DFT results

## SnGe2SSe2 (P3m1), (11-20) surface, 5.9 Å film
r²SCAN+rVV10 results
remark: doubtful: it includes the strain energy of another functional's geometry
E_surf: 0.47 J/m^2

## GaAlPSb (R3m), (11-20)-oriented surface, 4.1 Å thick
PBE+D3 results
remark: doubtful: it includes the strain energy of another functional's geometry
E_surf: 0.59 J/m^2

## NiAgCu2 (I-4m2), (100)-oriented surface, 7.4 Å thick
EAM (force field) results
E_surf: 1.34 J/m^2

## Au2Cu (P-3m1), (0001)-oriented surface, 13.2 Å thick
DFT-PBEsol results
E_surf: 0.84 J/m^2

## NaZn2Ga2 (I4/mmm), (100)-oriented surface, 4.0 Å thick
DFT (LDA) results
E_surf: 0.74 J/m^2

## Ti4CN (C2/m), (100) surface, 4.5 Å film
DFT (LDA) results
remark: doubtful: it includes the strain energy of another functional's geometry
E_surf: 2.29 J/m^2

## Zn5Se2Te3 (R3m), (11-20)-oriented surface, 4.3 Å thick
PET-MAD-S 1.6 (machine-learned potential) results
E_surf: 0.29 J/m^2

## TiW (Cmmm), (010) surface, 11.3 Å film
r²SCAN+rVV10 results
remark: doubtful: it includes the strain energy of another functional's geometry
E_surf: 2.89 J/m^2

## Ga4PAs3 (R3m), (11-20) surface, 8.0 Å film
DFT-PBE results
E_surf: 0.57 J/m^2

## CuZnSTe (R3m), (11-20)-oriented surface, 3.8 Å thick
DFT-PBEsol results
E_surf: 0.43 J/m^2

## PbSi5C6 (P31m), (10-10) surface, 14.4 Å film
SevenNet-l3i5+D3(BJ) (machine-learned potential) results
E_surf: 2.93 J/m^2

## Ga2NAs (R3m), (11-20) surface, 7.2 Å film
PET-MAD-S 1.6 (machine-learned potential) results
E_surf: 0.27 J/m^2

## HfZrN2 (P-6m2), (11-20) surface, 7.9 Å film
PET-OMat-S (machine-learned potential) results
E_surf: 1.94 J/m^2

## Li2BiNbO6 (R-3), (11-20)-oriented surface, 5.3 Å thick
DFT-PBE results
E_surf: 0.74 J/m^2

## CuO (P42/mmc), (101)-oriented surface, 10.1 Å thick
BLYP results
E_surf: 0.64 J/m^2

## K4PtNiH4 (P4/mmm), (110)-oriented surface, 8.5 Å thick
DFT-PBE results
remark: doubtful: it includes the strain energy of another functional's geometry
E_surf: 0.20 J/m^2

## Ga2AlP2As (P3m1), (11-20) surface, 7.8 Å film
PBE+D3 results
remark: doubtful: it includes the strain energy of another functional's geometry
E_surf: 0.93 J/m^2

## TiWO5 (Pmn21), (100)-oriented surface, 9.5 Å thick
DFT-PBE results
E_surf: 0.68 J/m^2

## AlAs, (110)-oriented surface, 12.2 Å thick
DFT-PBE results
E_surf: 0.71 J/m^2

## CdHgSeTe (R3m), (11-20) surface, 8.9 Å film
MACE-MPA-0 (machine-learned potential) results
E_surf: 0.12 J/m^2

## Rh3Te2 (Cmcm), (100)-oriented surface, 7.4 Å thick
DFT-PBEsol results
E_surf: 0.96 J/m^2

## La3Sc (Imm2), (100)-oriented surface, 9.0 Å thick
DFT (r2SCAN) results
remark: doubtful: it includes the strain energy of another functional's geometry
E_surf: 0.82 J/m^2

## WMo3 (Cmmm), (010)-oriented surface, 11.1 Å thick
WC results
remark: doubtful: it includes the strain energy of another functional's geometry
E_surf: 3.28 J/m^2

## MgTaNbO6 (P-421m), (100)-oriented surface, 7.1 Å thick
PET-OMat-S (machine-learned potential) results
E_surf: 0.91 J/m^2

## TiSiC2 (P63mc), (10-10) surface, 5.5 Å film
DFT-PBE results
E_surf: 1.72 J/m^2

## SnO2 (P3221), (0001)-oriented surface, 8.5 Å thick
DFT (r2SCAN) results
remark: doubtful: it includes the strain energy of another functional's geometry
E_surf: 0.43 J/m^2

## NbMoN2 (P-6m2), (11-20) surface, 5.8 Å film
DFT-PBE results
remark: doubtful: it includes the strain energy of another functional's geometry
E_surf: 2.35 J/m^2

## In4As3Sb (P3m1), (11-20)-oriented surface, 4.4 Å thick
PBE+D3(BJ) results
remark: doubtful: it includes the strain energy of another functional's geometry
E_surf: 0.50 J/m^2

## NiSi (Pmmn), (110) surface, 8.8 Å film
MACE-MPA-0 (machine-learned potential) results
remark: doubtful
E_surf: 1.17 J/m^2

## FePtPd2Ni2 (C2), (100)-oriented surface, 8.7 Å thick
EAM (force field) results
E_surf: 1.75 J/m^2

## Sr2HfSnO6 (I4/m), (100) surface, 8.5 Å film
DFT-PBE results
remark: doubtful: it includes the strain energy of another functional's geometry
E_surf: 1.18 J/m^2

## Co2GeSi (P21), (100) surface, 4.5 Å film
DFT-PBE results
E_surf: 1.41 J/m^2